body-centered cubic Ta, In_Ta defect by PBEsol (remark: this method missed its lab check) → relaxation volume 2.9 Å³, slope of the formation energy with tensile biaxial strain in the (110) plane -36 meV/%, slope of the formation energy with tensile strain under uniaxial stress along [100] -10 meV/%
Ca/Si co-substituted wurtzite AlN with cation-site fractions of 8.33% Ca and 8.33% Si, (0001) epitaxial film, biaxial strain of +3%, alloy modelled by one Al40Ca4Si4N48 SQS, spatially uniform P reversal passing through hexagonal BN-like layers by r2SCAN+rVV10 → volume per cation site (at the transition state) 19.54 Å³, c/a ratio (at the transition state) 1.333, calculated band gap (at the transition state) 3.50 eV